formula & symmetry & theory & result \\
\hline
ScInN$_2$ & Pm, no. 6 & PBE & electron effective mass 0.35 m_e \\
GaNbTe$_4$ & P2/m, no. 10 & PBE+D3(BJ) & D$_{calc}$ 6.941 g/cm^3; mean nearest-neighbour (NN) spacing 2.783 Å; lattice constant a 6.231 Å; unit-cell parameter b 3.602 Å; lattice parameter c 7.187 Å; lattice parameter β (conventional cell) 93.41 degrees \\